{"compound": "β-TaNO(110) slab", "space_group": "P2₁/c", "system": "7.0 Å thick film", "method": "PBEsol", "ionization potential [eV]": 5.43}